Calculated properties

orthorhombic HfGeS$_3$ in Pnma by vdW-DF-cx → theoretical density 5.21 g/cm^3, energy above the convex hull of competing phases 2 meV/atom